Calculated properties

a-InZnO (In:Zn = 1:3), Zn atom (bonded to 3 O and 1 H; to 3 O without the defect; 1.72 Å from the defect) at interstitial H (charge -1; as H on metal; nearest metals Zn at 1.6 Å, Zn at 1.7 Å, In at 3.0 Å, Zn at 3.0 Å and In at 3.1 Å) by r2SCAN (remark: such values missed their lab check; a learned potential made the glass; the structure isn't a minimum in HSE06; usually not the lowest form at this charge) => C_Q (e²qQ/h) of ⁶⁷Zn 40.6 MHz, ηQ 0.24
amorphous In-Ga-Zn oxide (In:Ga:Zn = 2:1:3), Zn atom (bonded to 4 O; 2.49 Å from the defect) at an O vacancy (charge 0; the missing O was bonded to 1 In and 2 Zn; nearest metals Zn at 1.2 Å, In at 1.8 Å, Zn at 2.5 Å, Zn at 3.3 Å and Zn at 3.3 Å) by r2SCAN (remark: such values missed their lab check; a learned potential made the glass; the sign means little, as η is near 1) => C_Q (e²qQ/h) of ⁶⁷Zn 25.5 MHz, ηQ 0.90
amorphous multicomponent oxide with In, Ga and Zn cations in a mole ratio of 2:1:2, Zn atom (neighbours O at 1.84, 1.89 and 1.98 Å; nearest metal In at 3.09 Å; 2.76 Å from the defect) at an O vacancy (charge +2; the missing O was bonded to 2 In and 1 Zn; nearest metals In at 2.3 Å, Zn at 2.6 Å, Zn at 2.8 Å, In at 2.9 Å and Zn at 3.2 Å) by r2SCAN (remark: such values missed their lab check; a learned potential made the glass) => C_Q (e²qQ/h) of ⁶⁷Zn 48.2 MHz, ηQ 0.65
underdense amorphous InGaZnO₄ of density 5.24 g/cm³, Zn atom (neighbours O at 1.91, 1.98 and 2.05 Å; H at 1.62 Å; nearest metal Zn at 2.76 Å; 1.62 Å from the defect) at an O vacancy with one H 2.6 Å away (charge -1; as H on metal; the missing O was bonded to 2 In and 2 Zn; the metals nearest to the vacant site are In at 1.6 Å, In at 2.0 Å, Zn at 2.2 Å, Zn at 2.3 Å and Ga at 3.4 Å) by r2SCAN (remark: such values missed their lab check; a learned potential made the glass; metals trap two of the electrons, and in HSE06 such forms are almost never as stable as charge +1; the sign means little, as η is near 1) => C_Q (e²qQ/h) of ⁶⁷Zn 23.8 MHz, ηQ 0.86
a-GaZnO (Ga:Zn = 1:1), Zn atom (bonded to 4 O; 2.92 Å from the defect) at an O vacancy holding two H (charge 0; as two H on metals; the missing O was bonded to 2 Ga and 1 Zn; nearest metals Ga at 1.8 Å, Zn at 2.0 Å, Zn at 3.0 Å, Zn at 3.1 Å and Ga at 3.2 Å) by LAK on r²SCAN geometries (remark: such values missed their lab check; a learned potential made the glass; includes a lasting rearrangement of the glass) => C_Q (e²qQ/h) of ⁶⁷Zn -18.9 MHz
a-GaZnO (Ga:Zn = 1:5), Zn atom (bonded to 4 O at 1.87 to 2.09 Å), undefected host, quenched structure no. 7 by r²SCAN with semicore states (remark: such values missed their lab check; a learned potential made the glass) => C_Q (e²qQ/h) of ⁶⁷Zn -25.9 MHz
amorphous multicomponent oxide with In, Ga and Zn cations in a mole ratio of 2:3:1, Zn atom (bonded to 5 O at 2.01 to 2.19 Å), undefected host, quenched structure no. 3 by r²SCAN with semicore states (remark: such values missed their lab check; a learned potential made the glass) => C_Q (e²qQ/h) of ⁶⁷Zn -10.0 MHz
a-GaZnO (Ga:Zn = 1:2), Zn atom (neighbours O at 1.82, 1.84 and 1.97 Å; nearest metal Zn at 2.75 Å; 2.13 Å from the defect) at an O vacancy (charge +2; the missing O was bonded to 2 Ga and 2 Zn; nearest metals Zn at 2.1 Å, Ga at 2.5 Å, Ga at 2.6 Å, Ga at 2.6 Å and Zn at 2.7 Å) by r2SCAN (remark: such values missed their lab check; a learned potential made the glass) => C_Q (e²qQ/h) of ⁶⁷Zn 52.3 MHz, ηQ 0.58
amorphous In-Zn oxide (In:Zn = 2:1), Zn atom (bonded to 4 O; 3.39 Å from the defect) at an O vacancy holding two H (charge +2; as one H on metal and a hydroxyl; the missing O was bonded to 4 In; nearest metals In at 1.9 Å, In at 2.0 Å, In at 2.4 Å, In at 2.6 Å and In at 3.3 Å) by LAK on r²SCAN geometries (remark: such values missed their lab check; a learned potential made the glass; includes a lasting rearrangement of the glass) => C_Q (e²qQ/h) of ⁶⁷Zn 14.9 MHz
amorphous In-Zn oxide (In:Zn = 1:5), Zn atom (bonded to 4 O at 1.96 to 2.04 Å) (the higher in coupling of 2 such), defect-free, quenched sample 6 by LAK on r²SCAN geometries (remark: such values missed their lab check; a learned potential made the glass) => C_Q (e²qQ/h) of ⁶⁷Zn 31.1 MHz
amorphous multicomponent oxide with In, Ga and Zn cations in a mole ratio of 5:1:6, Zn atom (bonded to 4 O; 2.62 Å from the defect) at an O vacancy with one H 3.3 Å away (charge -1; as H on metal; the missing O was bonded to 2 In and 2 Zn; the metals nearest to the vacant site are In at 1.6 Å, Zn at 1.8 Å, Zn at 2.0 Å, Zn at 2.3 Å and Zn at 3.6 Å) by HSE06 on r²SCAN geometries (remark: such values missed their lab check; a learned potential made the glass; it may ionize in a larger cell; metals trap two of the electrons, and in HSE06 such forms are almost never as stable as charge +1) => C_Q (e²qQ/h) of ⁶⁷Zn 23.5 MHz
amorphous In-Ga-Zn oxide (In:Ga:Zn = 1:3:6), Zn atom (bonded to 4 O; 2.55 Å from the defect) at interstitial H (charge -1; as a hydroxyl; nearest metals Zn at 2.4 Å, Ga at 2.4 Å, Zn at 2.5 Å, Zn at 2.6 Å and Ga at 2.6 Å) by r2SCAN (remark: such values missed their lab check; a learned potential made the glass; metals trap two of the electrons, and in HSE06 such forms are almost never as stable as charge +1; includes a lasting rearrangement of the glass) => C_Q (e²qQ/h) of ⁶⁷Zn -14.5 MHz, ηQ 0.89
amorphous multicomponent oxide with In, Ga and Zn cations in a mole ratio of 3:1:2, Zn atom (bonded to 4 O; 3.52 Å from the defect) at interstitial H (charge -1; as H on metal; nearest metals Zn at 1.7 Å, In at 1.8 Å, In at 2.8 Å, In at 2.8 Å and Ga at 3.4 Å) by LAK on r²SCAN geometries (remark: such values missed their lab check; a learned potential made the glass; usually not the lowest form at this charge) => C_Q (e²qQ/h) of ⁶⁷Zn -17.3 MHz
amorphous multicomponent oxide with In, Ga and Zn cations in a mole ratio of 5:1:3, Zn atom (bonded to 5 O; 3.13 Å from the defect) at an O vacancy holding one H (charge -1; as H on metal; the missing O was bonded to 1 In, 1 Ga and 1 Zn; nearest metals Zn at 1.5 Å, In at 2.1 Å, Ga at 2.5 Å, Zn at 3.3 Å and Zn at 3.4 Å) by LAK on r²SCAN geometries (remark: such values missed their lab check; a learned potential made the glass; it may ionize in a larger cell; metals trap two of the electrons, and in HSE06 such forms are almost never as stable as charge +1) => C_Q (e²qQ/h) of ⁶⁷Zn 20.2 MHz
a-InZnO (In:Zn = 1:2), Zn atom (bonded to 4 O; 2.51 Å from the defect) at interstitial H (charge -1; as a hydroxyl; nearest metals Zn at 2.3 Å, In at 2.4 Å, Zn at 2.5 Å, Zn at 2.6 Å and In at 3.1 Å) by HSE06 on r²SCAN geometries (remark: such values missed their lab check; a learned potential made the glass; it may ionize in a larger cell; metals trap two of the electrons, and in HSE06 such forms are almost never as stable as charge +1; includes a lasting rearrangement of the glass) => C_Q (e²qQ/h) of ⁶⁷Zn 14.5 MHz
amorphous In-Ga-Zn oxide (In:Ga:Zn = 1:1:4), Zn atom (bonded to 4 O; 3.63 Å from the defect) at an O vacancy with one H 2.9 Å away (charge -1; as H on metal; the missing O was bonded to 4 Zn; the metals nearest to the vacant site are Zn at 1.1 Å, Zn at 1.6 Å, Zn at 2.2 Å, Zn at 3.2 Å and Zn at 3.3 Å) by r2SCAN (remark: such values missed their lab check; a learned potential made the glass; metals trap two of the electrons, and in HSE06 such forms are almost never as stable as charge +1; includes a lasting rearrangement of the glass) => C_Q (e²qQ/h) of ⁶⁷Zn -20.5 MHz, ηQ 0.61
a-InZnO (In:Zn = 1:1), Zn atom (neighbours O at 1.93, 1.97 and 2.20 Å; H at 1.59 Å; nearest metal Zn at 2.78 Å; 1.59 Å from the defect) at an O vacancy with one H 2.2 Å away (charge -1; as H on metal; the missing O was bonded to 2 In and 1 Zn; the metals nearest to the vacant site are In at 1.6 Å, In at 1.8 Å, Zn at 2.3 Å, In at 3.2 Å and In at 3.3 Å) by r2SCAN (remark: such values missed their lab check; a learned potential made the glass; the structure isn't a minimum in HSE06; it may ionize in a larger cell; metals trap two of the electrons, and in HSE06 such forms are almost never as stable as charge +1) => C_Q (e²qQ/h) of ⁶⁷Zn 33.4 MHz, ηQ 0.48
amorphous multicomponent oxide with In, Ga and Zn cations in a mole ratio of 1:2:1, Zn atom (bonded to 4 O; 3.83 Å from the defect) at interstitial H (charge -1; as H on metal; nearest metals Ga at 1.7 Å, In at 2.1 Å, Zn at 3.5 Å, Ga at 3.6 Å and Ga at 3.8 Å) by HSE06 on r²SCAN geometries (remark: such values missed their lab check; a learned potential made the glass; usually not the lowest form at this charge; includes a lasting rearrangement of the glass) => C_Q (e²qQ/h) of ⁶⁷Zn 27.4 MHz
amorphous multicomponent oxide with In, Ga and Zn cations in a mole ratio of 3:2:1, Zn atom (bonded to 6 O; to 5 O without the defect; 3.01 Å from the defect) at interstitial H (charge -1; as a hydroxyl; nearest metals Zn at 2.4 Å, Zn at 2.6 Å, Ga at 2.7 Å, In at 2.7 Å and In at 3.0 Å) by r2SCAN (remark: such values missed their lab check; a learned potential made the glass; metals trap two of the electrons, and in HSE06 such forms are almost never as stable as charge +1; includes a lasting rearrangement of the glass) => C_Q (e²qQ/h) of ⁶⁷Zn 13.4 MHz, ηQ 0.67
amorphous multicomponent oxide with In, Ga and Zn cations in a mole ratio of 1:1:2, Zn atom (with a share of the trapped electrons; neighbours O at 1.93, 1.95 and 1.98 Å; nearest metal Ga at 2.47 Å; 1.49 Å from the defect) at an O vacancy (charge 0; the missing O was bonded to 2 Ga and 1 Zn; nearest metals Zn at 1.5 Å, Ga at 1.8 Å, Ga at 2.1 Å, Zn at 3.1 Å and Zn at 3.3 Å) by r2SCAN (remark: such values missed their lab check; a learned potential made the glass; includes a lasting rearrangement of the glass; the sign means little, as η is near 1) => C_Q (e²qQ/h) of ⁶⁷Zn 16.4 MHz, ηQ 0.91
amorphous multicomponent oxide with In, Ga and Zn cations in a mole ratio of 1:4:1, Zn atom (bonded to 4 O; to 5 O without the defect; 2.20 Å from the defect) at an O vacancy (charge 0; the missing O was bonded to 1 In, 1 Ga and 1 Zn; nearest metals Ga at 1.5 Å, In at 1.6 Å, Zn at 2.2 Å, Ga at 3.3 Å and Ga at 3.6 Å) by r2SCAN (remark: such values missed their lab check; a learned potential made the glass) => C_Q (e²qQ/h) of ⁶⁷Zn -9.7 MHz, ηQ 0.60